Computed values

According to hybrid DFT (HSE06), Ni₃Pt₅Si₄ (I-42m, no. 121) (ordering with I-42m symmetry, 58% of pairs unlike) has a calculated band gap of 0.00 eV.